Formula, Space group, Theory, Density of states within about 0.4 eV of the Fermi level [states/eV per atom]
monoclinic Cs2TaF2Br4, No. 12, vdW-DF2, 0.316